DFT results

r2SCAN+U predicts that NiPtRhO6 (P-31c) has an abs(m_spin) on Ni (SOC) of 1.61 Bohr magnetons, an abs(m_spin) on Pt (SOC) of 0.22 Bohr magnetons, an abs(m_spin) on Rh (SOC) of 0.73 Bohr magnetons, an abs(m_spin) on O (SOC) of 0.22 Bohr magnetons and a net spin moment with SOC of 0.91 μB per formula unit. DFT-r2SCAN gives URh6Si4 (P-6m2) an abs(m_spin) on U (SOC) of 1.88 Bohr magnetons and a net spin moment with SOC of 1.98 μB per formula unit. DFT-r2SCAN gives Cr4PtGa17 (F-43m) an abs(m_spin) on Cr (SOC) of 1.54 Bohr magnetons. DFT-r2SCAN gives Pu2ONBr (C2/m) an abs(m_spin) on Pu (SOC) of 4.10 Bohr magnetons and an abs(m_spin) on N (SOC) of 0.19 Bohr magnetons. DFT-r2SCAN gives V3AuN (Pm-3m) an abs(m_spin) on V (SOC) of 1.11 Bohr magnetons. r2SCAN+U+rVV10 predicts that HgNiCl5 (C2/c) has an abs(m_spin) on Ni (SOC) of 1.15 Bohr magnetons. DFT-r2SCAN predicts that CuReF6 (Cc) has an abs(m_spin) on Cu (SOC) of 0.61 Bohr magnetons, an abs(m_spin) on Re (SOC) of 1.27 Bohr magnetons and a net spin moment with SOC of 1.94 μB per formula unit. r2SCAN+U+rVV10 gives TlAgMnI4 (I-4) an abs(m_spin) on Mn (SOC) of 4.56 Bohr magnetons. r2SCAN+rVV10 predicts that AuGa2Cl8 (C2/m) has an abs(m_spin) on Au (SOC) of 0.45 Bohr magnetons. r2SCAN+rVV10 predicts that Tl3InCr2Se6 (C2/m) has an abs(m_spin) on Cr (SOC) of 2.97 Bohr magnetons and a net spin moment with SOC of 6.00 μB per formula unit. DFT-r2SCAN gives Mg4NiPt15 (P4/mmm) an abs(m_spin) on Ni (SOC) of 0.91 Bohr magnetons. DFT-r2SCAN gives EuIr2Ge2 (I4/mmm) an abs(m_spin) on Eu (SOC) of 6.72 Bohr magnetons and a net spin moment with SOC of 6.89 μB per formula unit. DFT-r2SCAN gives Hf2CoNi (P4/mmm) an abs(m_spin) on Co (SOC) of 1.49 Bohr magnetons. DFT-r2SCAN predicts that K2YPuO4 (P2/m) has an abs(m_spin) on Pu (SOC) of 4.20 Bohr magnetons. r2SCAN+U predicts that KZnPuBr6 (P-31c) has an abs(m_spin) on Pu (SOC) of 4.65 Bohr magnetons and a net spin moment with SOC of 4.86 μB per formula unit. r2SCAN+rVV10 predicts that Rb2EuI4 (Pbam) has an abs(m_spin) on Eu (SOC) of 6.91 Bohr magnetons and a net spin moment with SOC of 6.98 μB per formula unit. DFT-r2SCAN predicts that Ra2TcF8 (C2/m) has an abs(m_spin) on Tc (SOC) of 1.70 Bohr magnetons and a net spin moment with SOC of 2.99 μB per formula unit. DFT-r2SCAN gives Ra2ScPuO6 (Fm-3m) an abs(m_spin) on Pu (SOC) of 2.54 Bohr magnetons. DFT-r2SCAN gives β-CeIr2Si2 an abs(m_spin) on Ce (SOC) of 0.59 Bohr magnetons. r2SCAN+rVV10 gives Na5NpTe4 (Immm) an abs(m_spin) on Np (SOC) of 3.75 Bohr magnetons. DFT-r2SCAN predicts that Cu5SnO4(BO3)2 (P21/c) has an abs(m_spin) on Cu (SOC) of 0.65 Bohr magnetons and a net spin moment with SOC of 1.00 μB per formula unit. DFT-r2SCAN gives Yb2Ni7 (R-3m) an abs(m_spin) on Yb (SOC) of 0.26 Bohr magnetons and a net spin moment with SOC of 3.03 μB per formula unit. r2SCAN+rVV10 gives Sc2VTe4 (Cm) an abs(m_spin) on V (SOC) of 2.46 Bohr magnetons. r2SCAN+U predicts that Na2PbCoO4 (I-4) has an abs(m_spin) on Co (SOC) of 2.49 Bohr magnetons and a net spin moment with SOC of 3.00 μB per formula unit.